Calculated properties

1. Zn₄SSe₃ in No. 8: MACE-MPA-0 (machine-learned potential) heat of formation -0.7 eV per atom
2. Ba₄B₂O₆BrCl in No. 156: r2SCAN+D3(BJ)-ATM heat of formation -3.1 eV per atom